Calculated properties

1. amorphous indium-zinc oxide (1:5 In:Zn), Zn atom (bonded to 3 O; to 4 O without the defect; 3.87 Å from the defect) at an O vacancy (charge +2; the missing O was bonded to 1 In and 3 Zn; nearest metals Zn at 2.0 Å, Zn at 2.2 Å, Zn at 2.5 Å, In at 2.6 Å and In at 3.3 Å): DFT-r2SCAN (remark: such values missed their lab check; a learned potential made the glass) ⁶⁷Zn NQCC (C_Q) 55.4 MHz, EFG tensor asymmetry 0.18
2. amorphous gallium-zinc oxide (1:5 Ga:Zn), Zn atom (bonded to 5 O at 1.94 to 2.32 Å), defect-free, quenched sample 3: r²SCAN with semicore states (remark: such values missed their lab check; a learned potential made the glass) ⁶⁷Zn NQCC (C_Q) -21.5 MHz
3. amorphous indium-zinc oxide (1:3 In:Zn), Zn atom (bonded to 3 O and 1 H; to 4 O without the defect; 1.75 Å from the defect) at an O vacancy with one H 3.2 Å away (charge -1; as H on metal; the missing O was bonded to 4 Zn; the metals nearest to the vacant site are Zn at 1.5 Å, Zn at 1.6 Å, Zn at 2.0 Å, Zn at 2.7 Å and Zn at 3.2 Å): HSE06 on r²SCAN geometries (remark: such values missed their lab check; a learned potential made the glass; it may ionize in a larger cell; metals trap two of the electrons, and in HSE06 such forms are almost never as stable as charge +1) ⁶⁷Zn NQCC (C_Q) 22.7 MHz
4. amorphous In-Ga-Zn oxide (In:Ga:Zn = 1:1:4), Zn atom (bonded to 4 O; to 5 O without the defect; 2.37 Å from the defect) at an O vacancy with one H 3.8 Å away (charge -1; as H on metal; the missing O was bonded to 1 In, 1 Ga and 2 Zn; the metals nearest to the vacant site are Zn at 1.6 Å, In at 1.6 Å, Zn at 2.1 Å, Zn at 2.4 Å and Ga at 2.9 Å): DFT-r2SCAN (remark: such values missed their lab check; a learned potential made the glass; it may ionize in a larger cell; metals trap two of the electrons, and in HSE06 such forms are almost never as stable as charge +1) ⁶⁷Zn NQCC (C_Q) 20.3 MHz, EFG tensor asymmetry 0.58
5. amorphous 1:4:1 indium-gallium-zinc oxide, Zn atom (bonded to 4 O; 3.94 Å from the defect) at interstitial H (charge -1; as H on metal; nearest metals Ga at 1.6 Å, Zn at 1.8 Å, Ga at 2.8 Å, Ga at 2.9 Å and In at 3.1 Å): LAK on r²SCAN geometries (remark: such values missed their lab check; a learned potential made the glass; usually not the lowest form at this charge; includes a lasting rearrangement of the glass) ⁶⁷Zn NQCC (C_Q) 27.3 MHz
6. amorphous gallium-zinc oxide (1:1 Ga:Zn), Zn atom (bonded to 4 O at 1.94 to 2.01 Å) (the lower in coupling of 2 such), defect-free, quenched sample 8: r²SCAN with semicore states (remark: such values missed their lab check; a learned potential made the glass) ⁶⁷Zn NQCC (C_Q) -14.8 MHz
7. amorphous gallium-zinc oxide (1:2 Ga:Zn), Zn atom (neighbours O at 1.94, 2.03, 2.04 and 2.47 Å; H at 1.60 Å; nearest metal Zn at 2.92 Å; 1.6 Å from the defect) at interstitial H (charge -1; as H on metal; nearest metals Zn at 1.6 Å, Zn at 2.0 Å, Zn at 2.4 Å, Ga at 2.5 Å and Ga at 2.9 Å): DFT-r2SCAN (remark: such values missed their lab check; a learned potential made the glass; usually not the lowest form at this charge; includes a lasting rearrangement of the glass) ⁶⁷Zn NQCC (C_Q) 24.5 MHz, EFG tensor asymmetry 0.73
8. amorphous indium-zinc oxide (1:2 In:Zn), Zn atom (bonded to 4 O; 3.41 Å from the defect) at an O vacancy holding two H (charge 0; as two H on metals; the missing O was bonded to 1 In and 3 Zn; nearest metals Zn at 1.9 Å, Zn at 2.0 Å, In at 2.1 Å, Zn at 2.7 Å and Zn at 2.9 Å): DFT-r2SCAN (remark: such values missed their lab check; a learned potential made the glass) ⁶⁷Zn NQCC (C_Q) 19.8 MHz, EFG tensor asymmetry 0.09
9. amorphous In-Ga-Zn oxide (In:Ga:Zn = 2:1:3), Zn atom (bonded to 4 O; 3.69 Å from the defect) at an O vacancy holding one H (charge +1; as H on metal; the missing O was bonded to 2 In and 2 Zn; nearest metals Zn at 2.0 Å, In at 2.3 Å, In at 2.3 Å, Zn at 3.0 Å and Zn at 3.1 Å): DFT-r2SCAN (remark: such values missed their lab check; a learned potential made the glass) ⁶⁷Zn NQCC (C_Q) 28.8 MHz, EFG tensor asymmetry 0.13
10. amorphous indium-zinc oxide (2:1 In:Zn), Zn atom (bonded to 4 O; 3.38 Å from the defect) at interstitial H (charge -1; as a hydroxyl; nearest metals In at 2.2 Å, In at 2.5 Å, Zn at 2.5 Å, In at 2.9 Å and Zn at 3.2 Å): HSE06 on r²SCAN geometries (remark: such values missed their lab check; a learned potential made the glass; it may ionize in a larger cell; metals trap two of the electrons, and in HSE06 such forms are almost never as stable as charge +1) ⁶⁷Zn NQCC (C_Q) 21.7 MHz
11. a-InGaZnO4 obtained at a quenching rate of 3 K ps⁻¹, Zn atom (bonded to 5 O at 1.92 to 2.17 Å), defect-free, quenched sample 6: LAK on r²SCAN geometries (remark: such values missed their lab check; a learned potential made the glass; the sign means little, as η is near 1) ⁶⁷Zn NQCC (C_Q) -14.4 MHz
12. amorphous In-Ga-Zn oxide (In:Ga:Zn = 1:3:6), Zn atom (bonded to 4 O; 2.77 Å from the defect) at interstitial H (charge +1; as a hydroxyl; nearest metals Zn at 2.3 Å, Zn at 2.4 Å, Zn at 2.8 Å, Zn at 2.9 Å and In at 2.9 Å): DFT-r2SCAN (remark: such values missed their lab check; a learned potential made the glass) ⁶⁷Zn NQCC (C_Q) 19.6 MHz, EFG tensor asymmetry 0.12
13. amorphous In-Ga-Zn oxide (In:Ga:Zn = 2:1:2), Zn atom (bonded to 5 O at 1.98 to 2.49 Å), defect-free, quenched sample 6: r²SCAN with semicore states (remark: such values missed their lab check; a learned potential made the glass) ⁶⁷Zn NQCC (C_Q) 27.6 MHz
14. amorphous In-Ga-Zn oxide (In:Ga:Zn = 1:2:1), Zn atom (bonded to 5 O at 1.99 to 2.14 Å), defect-free, quenched sample 5: r²SCAN with semicore states (remark: such values missed their lab check; a learned potential made the glass) ⁶⁷Zn NQCC (C_Q) 19.4 MHz
15. amorphous indium-zinc oxide (1:1 In:Zn), Zn atom (bonded to 4 O; 3.39 Å from the defect) at an O vacancy (charge +2; the missing O was bonded to 4 In; nearest metals In at 2.6 Å, In at 2.7 Å, In at 2.7 Å, In at 2.8 Å and Zn at 3.4 Å): LAK on r²SCAN geometries (remark: such values missed their lab check; a learned potential made the glass; includes a lasting rearrangement of the glass) ⁶⁷Zn NQCC (C_Q) 18.8 MHz
16. amorphous 2:3:1 indium-gallium-zinc oxide, Zn atom (bonded to 4 O at 1.93 to 1.99 Å), defect-free, quenched sample 4: r²SCAN with semicore states (remark: such values missed their lab check; a learned potential made the glass) ⁶⁷Zn NQCC (C_Q) -14.7 MHz
17. amorphous 5:1:6 indium-gallium-zinc oxide, Zn atom (with a share of the trapped electrons; neighbours O at 1.96, 2.04 and 2.07 Å; nearest metal Zn at 2.36 Å; 3.18 Å from the defect) at interstitial H (charge -1; as a hydroxyl; nearest metals Zn at 2.3 Å, In at 2.5 Å, Ga at 2.8 Å, In at 3.0 Å and Zn at 3.2 Å): HSE06 on r²SCAN geometries (remark: such values missed their lab check; a learned potential made the glass; it may ionize in a larger cell; metals trap two of the electrons, and in HSE06 such forms are almost never as stable as charge +1; includes a lasting rearrangement of the glass) ⁶⁷Zn NQCC (C_Q) -21.3 MHz, EFG tensor asymmetry 0.49
18. amorphous 1:3:2 indium-gallium-zinc oxide, Zn atom (bonded to 4 O; 3.60 Å from the defect) at an O vacancy (charge 0; the missing O was bonded to 2 Ga and 2 Zn; nearest metals Zn at 1.5 Å, Ga at 1.5 Å, Zn at 2.3 Å, Ga at 2.3 Å and Ga at 3.5 Å): DFT-r2SCAN (remark: such values missed their lab check; a learned potential made the glass; the sign means little, as η is near 1) ⁶⁷Zn NQCC (C_Q) 18.3 MHz, EFG tensor asymmetry 0.99
19. amorphous gallium-zinc oxide (2:1 Ga:Zn), Zn atom (bonded to 4 O; 3.81 Å from the defect) at an O vacancy (charge 0; the missing O was bonded to 2 Ga and 1 Zn; nearest metals Ga at 1.7 Å, Zn at 1.7 Å, Ga at 2.4 Å, Ga at 3.2 Å and Ga at 3.5 Å): LAK on r²SCAN geometries (remark: such values missed their lab check; a learned potential made the glass) ⁶⁷Zn NQCC (C_Q) 17.0 MHz
20. amorphous In-Ga-Zn oxide (In:Ga:Zn = 1:1:2), Zn atom (bonded to 4 O; 2.98 Å from the defect) at an O vacancy holding two H (charge +2; as one H on metal and a hydroxyl; the missing O was bonded to 1 In, 1 Ga and 2 Zn; nearest metals Zn at 2.0 Å, Zn at 2.0 Å, In at 2.2 Å, Ga at 2.4 Å and Zn at 3.4 Å): DFT-r2SCAN (remark: such values missed their lab check; a learned potential made the glass) ⁶⁷Zn NQCC (C_Q) -17.8 MHz, EFG tensor asymmetry 0.47
21. amorphous 5:1:3 indium-gallium-zinc oxide, Zn atom (bonded to 4 O; 3.92 Å from the defect) at an O vacancy holding two H (charge 0; as two H on metals; the missing O was bonded to 2 In, 1 Ga and 1 Zn; nearest metals Zn at 2.1 Å, Ga at 2.1 Å, In at 2.2 Å, In at 2.3 Å and In at 3.4 Å): LAK on r²SCAN geometries (remark: such values missed their lab check; a learned potential made the glass) ⁶⁷Zn NQCC (C_Q) 18.8 MHz
22. amorphous In-Ga-Zn oxide (In:Ga:Zn = 3:1:1), Zn atom (neighbours O at 1.93, 1.94 and 2.01 Å; H at 1.68 Å; nearest metal Zn at 3.03 Å; 1.68 Å from the defect) at an O vacancy holding one H (charge +1; as H on metal; the missing O was bonded to 2 In and 2 Zn; nearest metals Zn at 1.9 Å, Zn at 1.9 Å, In at 2.1 Å, In at 2.5 Å and Zn at 3.7 Å): HSE06 on r²SCAN geometries (remark: such values missed their lab check; a learned potential made the glass) ⁶⁷Zn NQCC (C_Q) -8.9 MHz, EFG tensor asymmetry 0.57